DFT results

extra O atom at an interstitial site near the amorphous Al2O3/amorphous SiO2 interface, 0.5 Å from interface 2 on the a-Al2O3 side, q = +1: 1 O + 1 Si neighbours, q = -2: 1 Al + 1 Si neighbours by HSE06 hybrid DFT (remark: one site in one model; not converged with the cell's size; this method missed its lab check; includes rebonding) -> E − E_V of amorphous Al2O3 for the vertical +1 → 0 transition 3.56 eV, reorganization energy in the final charge state, q = +1 → 0 2.47 eV, mass-weighted displacement ΔQ between charge states +1 and 0 23.7 amu^½ Å